compound  space group  case  functional  net magnetic moment [μB per atom]
MgCo16Al12  I-43m  -  PBE  0.6
AlGa2TiP4  Pm, #6  at the lattice parameters of InGa2AlP4  PBE  0.1
Ag2CoSi2O6  Fdd2  -  r2SCAN  0.3
barium nickel vanadate  R-3, #148  -  PBE+U  0.0